r2SCAN gives Dy2SiTe in Pm, no. 6 a Fermi-level DOS projected onto Dy d orbitals of 0.20 per eV per Dy atom.

r2SCAN gives DyMgPd2 in Fm-3m, no. 225 a Fermi-level DOS projected onto Dy d orbitals of 0.84 per eV per Dy atom.

r2SCAN+rVV10 predicts that Dy3HgC in Pm-3m has a Fermi-level DOS projected onto Dy d orbitals of 1.07 per eV per Dy atom.

r2SCAN predicts that Dy4MgBi5 in P-3m1, no. 164 has a Fermi-level DOS projected onto Dy d orbitals of 0.18 per eV per Dy atom.

r2SCAN+rVV10 predicts that Dy3InC in Pm-3m, no. 221 has a Fermi-level DOS projected onto Dy d orbitals of 0.10 per eV per Dy atom.